First-principles data

Task: estimate the DFT (r2SCAN) result for Ca2SnSe3 (space group P-3m1, no. 164).
Answer: conduction-band effective mass 0.27 mₑ

Q: What does DFT (PBEsol) give for Cs3K2AgSb2 (space group R-3m, no. 166)?
A: The conduction-band effective mass is 0.19 mₑ.

Q: What does r2SCAN+SOC give for KMgCuSe2 (space group P2/c)?
A: The conduction-band effective mass is 0.37 mₑ.

Task: estimate the BEEF-vdW result for ordered PbSn0.5Si0.5As2 (space group I-4, no. 82) (remark: doubtful: the gap is so narrow that the bands may be inverted).
Answer: conduction-band effective mass 0.51 mₑ

Task: estimate the SCAN result for GaAl2PAs2 (space group I-4m2).
Answer: conduction-band effective mass 0.34 mₑ

Task: estimate the DFT (PBEsol) result for La3YS8 (space group P1, no. 1).
Answer: conduction-band effective mass 0.46 mₑ

Task: estimate the DFT (r2SCAN) result for RbYSSe (space group R3m).
Answer: conduction-band effective mass 0.55 mₑ

Q: What does hybrid DFT (HSE06) give for CsRb2Au3Sb2 (space group R-3m, no. 166) (remark: doubtful)?
A: The conduction-band effective mass is 0.34 mₑ.

Task: estimate the hybrid DFT (HSE06) result for Cd2ZnS2Te (space group Imm2, no. 44).
Answer: conduction-band effective mass 0.15 mₑ

Task: estimate the hybrid DFT (HSE06) result for HgGa4Sb4Te (space group R3m).
Answer: conduction-band effective mass 0.03 mₑ

Q: What does WC give for NaScSSe (space group P3m1, no. 156)?
A: The conduction-band effective mass is 1.19 mₑ.

Task: estimate the HLE17 result for Ga2S5 (space group I4/m) (remark: doubtful).
Answer: conduction-band effective mass 0.46 mₑ

Task: estimate the DFT (PBEsol) result for LiTaOsSi (space group F-43m, no. 216).
Answer: conduction-band effective mass 0.33 mₑ

Task: estimate the DFT (r2SCAN) result for BaAu2TiTe4 (space group I222, no. 23) (remark: doubtful).
Answer: conduction-band effective mass 1.27 mₑ

Q: What does TASK give for CaLaAgTe3 (space group P21/m)?
A: The conduction-band effective mass is 0.47 mₑ.

Task: estimate the DFT (LDA) result for bismuth niobate (space group I4_1/a, no. 88).
Answer: conduction-band effective mass 0.95 mₑ

Q: What does HLE17 give for ordered Ga0.5Al0.5BAsP (space group Pm, no. 6)?
A: The conduction-band effective mass is 0.21 mₑ.

Q: What does LDA+SOC give for K3RbBeSb2 (space group R3m)?
A: The conduction-band effective mass is 0.24 mₑ.

Q: What does DFT (PBEsol) give for SrZn2O3 (space group Immm, no. 71)?
A: The conduction-band effective mass is 0.27 mₑ.

Task: estimate the DFT (LDA) result for Zr3S5Te (space group P31m, no. 157) (remark: doubtful: the gap is so narrow that the bands may be inverted).
Answer: conduction-band effective mass 0.46 mₑ

Q: What does hybrid DFT (HSE06) give for In3P2Sb (space group Imm2)?
A: The conduction-band effective mass is 0.05 mₑ.

Task: estimate the DFT (r2SCAN) result for Sb2Te2SeS (space group P-1) (remark: doubtful: this method may have relaxed the cell to another structure than the given one).
Answer: conduction-band effective mass 0.31 mₑ

Q: What does DFT (r2SCAN) give for Li2PdF3Cl (space group Amm2, no. 38) (remark: doubtful)?
A: The conduction-band effective mass is 0.89 mₑ.

Task: estimate the DFT (PBEsol) result for BaCu2SiSe2Te2 (space group C2).
Answer: conduction-band effective mass 0.47 mₑ